First-principles data

crystal; space group; system; method; density of states within about 0.2 eV of the Fermi energy [states/eV per atom]
SnHf2; No. 140; (1 0 1) face, film thickness 12.9 Å; r²SCAN; 0.501